Calculated properties

We ran r²SCAN+D3(BJ) on HfVN$_{2}$ (hafnium vanadium nitride) in P4/mmm, tetragonal and found that its volume is 10.2 Å³/atom. When SrNiTeO$_{6}$ in P312, trigonal is calculated with SCAN+rVV10, the hole mass (harmonic mean over directions) is 3.529 m_e.